Simulation summary

compound	method	equilibrium interfacial distance d_0 [Å]
Co(0001)/LiTaO3(11−20) (lithium niobate type) interface	r2SCAN+rVV10	1.51
NiAl(110)/ZrO2(110) (polar orthorhombic hafnia structure) interface	r2SCAN+rVV10	1.96
Pt(111) on SrF2(111) (fluorite structure)	r2SCAN+rVV10	2.53
W(110) on Si2N2O(010) (sinoite structure)	r2SCAN+rVV10	1.81
Ir(111)/Ti2N(111) (anti-rutile type) interface	r2SCAN+rVV10	2.17
Ca(111)/HfSi(210) (FeB type) interface	r2SCAN+rVV10	2.28
Mo(110)/CaMoO4(112) (scheelite type) interface	r2SCAN+rVV10	1.24
Ca(001)/LiF(001) (rock salt type) interface	r2SCAN+rVV10	2.63